DFT results

[r²SCAN] Sc2ZrTiP4 (scandium zirconium titanium phosphide) (space group P2/m): bulk resistivity times mean free path along the axis where the product is largest = 15.5 ×10⁻¹⁶ Ω m²
[r²SCAN] La3Cu4Zn4 intermetallic (space group Immm): bulk resistivity times mean free path along the axis where the product is largest = 20.8 ×10⁻¹⁶ Ω m²
[r²SCAN] Mg4Ga3 intermetallic (space group P63/m): bulk resistivity times mean free path along the axis where the product is largest = 13.9 ×10⁻¹⁶ Ω m²
[r²SCAN] CaBi2IrO8 (calcium bismuth iridium oxide) (space group Cmmm): bulk resistivity times mean free path along the axis where the product is largest = 189 ×10⁻¹⁶ Ω m²
[r²SCAN] SrPd3Sn2 intermetallic (space group P6/mmm): bulk resistivity times mean free path along the axis where the product is largest = 21.6 ×10⁻¹⁶ Ω m²
[r²SCAN] SrAgGa intermetallic (space group C2/m): bulk resistivity times mean free path along the axis where the product is largest = 44.2 ×10⁻¹⁶ Ω m²
[r²SCAN] TiPdPtGa intermetallic (space group I-4m2): bulk resistivity times mean free path along the axis where the product is largest = 44.4 ×10⁻¹⁶ Ω m², transport spin polarization = 35 %
[r²SCAN] RhPt9Al2 intermetallic (space group P4/mmm): bulk resistivity times mean free path along the axis where the product is largest = 15.0 ×10⁻¹⁶ Ω m², transport spin polarization = 6 %
[r²SCAN] Y2Ti3Ge4 (yttrium titanium germanide) (space group P21/c): bulk resistivity times mean free path along the axis where the product is largest = 33.9 ×10⁻¹⁶ Ω m², transport spin polarization = 14 %
[r²SCAN] Y2Mg3In intermetallic (space group Fmmm): bulk resistivity times mean free path along the axis where the product is largest = 29.1 ×10⁻¹⁶ Ω m², transport spin polarization = -11 %
[r²SCAN] LaPdAgIn intermetallic (space group R3m): bulk resistivity times mean free path along the axis where the product is largest = 23.6 ×10⁻¹⁶ Ω m²
[r²SCAN] YRhIr2B (yttrium rhodium iridium boride) (space group P4/mmm): bulk resistivity times mean free path along the axis where the product is largest = 13.5 ×10⁻¹⁶ Ω m²
[r²SCAN] La5Ge3F (space group I4/mcm): bulk resistivity times mean free path along the axis where the product is largest = 60.5 ×10⁻¹⁶ Ω m², transport spin polarization = 41 %
[r²SCAN] La3Cu9Ga2 intermetallic (space group Immm): bulk resistivity times mean free path along the axis where the product is largest = 21.8 ×10⁻¹⁶ Ω m²
[r²SCAN] Ca2Ni3IrAs4 (space group P-4m2): bulk resistivity times mean free path along the axis where the product is largest = 21.9 ×10⁻¹⁶ Ω m², transport spin polarization = -1 %
[r²SCAN] Pr5Ru19P12 (praseodymium ruthenium phosphide) (space group P-62m): bulk resistivity times mean free path along the axis where the product is largest = 76.2 ×10⁻¹⁶ Ω m²